When a Mo_i center in α-CaF2 is calculated with HSE06 (remark: this charge state isn't settled), the dNN(Mo–F) at q = +5 is 1.96 Å, the dNN(Mo–F) at q = +4 is 2.04 Å, the dNN(Mo–F) at q = +3 is 2.12 Å, the dNN(Mo–F) at q = +2 is 2.20 Å, the dNN(Mo–F) at q = +1 is 2.23 Å and the dNN(Mo–F) at q = 0 is 2.28 Å.